Computed values

OH/H-terminated Si(100)-(2×1) (one of each per dimer, all OH on the same side of the dimer row), band of the bend of SiH bonded to three Si (2 modes per cell) at the reacting site after the step O-H* + HfCl4 → O-HfCl3* + HCl, simulation cell of 1.2 nm²
functional: r²SCAN+rVV10
remark: the product may have lower forms
harmonic wavenumber (intensity-weighted mean): 612 cm-1
harmonic wavenumber with D in place of H: 453 cm-1

(0001)-oriented β-Si₃N₄ with 6.0 NH₂ and 6.0 NH surface species per nm², band of the symmetric N-H stretch of weakly hydrogen-bonded NH2 bonded to Si (5 modes per cell) at the reacting site before the step N-H* + Hf(NEtMe)4 → N-Hf(NEtMe)3* + HNEtMe, simulation cell of 1.5 nm²
functional: DFT (PBEsol)
remark: such values missed their lab check in r2SCAN+rVV10
harmonic wavenumber (intensity-weighted mean): 3367 cm-1

low quartz (SiO₂), C–P defect pair (C(Si)–P(Si)), charge +1, C1 symmetry, local vibrational mode: the 3rd highest of 4, mainly a stretch of O-P
functional: HSE06 at r²SCAN's lattice
remark: its lab check passed, but had no case like this
harmonic wavenumber: 1323 cm-1

monoclinic HfO₂ (space group P2₁/c, monoclinic), O interstitial (Oᵢ), charge 0, at a 3-fold site of O, C1 symmetry, local vibrational mode: the only one, mainly a stretch of O-O
functional: HSE06 at r²SCAN's lattice
remark: its lab check passed, but had no case like this
harmonic wavenumber: 1008 cm-1

β-Ga₂O₃, H–O defect pair (Hᵢ–Oᵢ), charge +1, at a 3-fold site of O, C1 symmetry, local vibrational mode: the 3rd highest of 4, mainly a stretch of O-O
functional: DFT (r2SCAN)
remark: its lab check passed, but had no case like this
harmonic wavenumber: 1046 cm-1
harmonic wavenumber (80-site cell, one k-point): 1048 cm-1
harmonic wavenumber (D in place of the defect's H): 1044 cm-1
harmonic wavenumber (¹⁸O in place of ¹⁶O at the defect's O): 1016 cm-1
harmonic wavenumber (¹⁸O in place of ¹⁶O at an O 1.43 Å from the defect's O): 1021 cm-1

theta-Al₂O₃, F–H defect pair (F(O)–Hᵢ), charge 0, at a 3-fold site of O, C1 symmetry, local vibrational mode: the 2nd highest of 3
functional: PBEsol at r²SCAN's lattice
harmonic wavenumber: 1630 cm-1

4H-SiC (space group P63mc), B on C's site next to Cl on C's site, 4H polytype, charge +2, Cs symmetry, local vibrational mode: the only one, mainly a stretch of Si-B
functional: RPBE at r²SCAN's lattice
remark: may lie within the host's longitudinal optical band
harmonic wavenumber: 981 cm-1

Ge(100)-(2×1), with one H on each dimer atom, band of the umbrella of CH3 bonded to N (6 modes per cell) at the reacting site after the step Ge-H* + Hf(NMe2)4 → Ge-Hf(NMe2)3* + HNMe2, 1.3 nm² cell
functional: DFT (PBEsol)
remark: the product may have lower forms
harmonic wavenumber (intensity-weighted mean): 1382 cm-1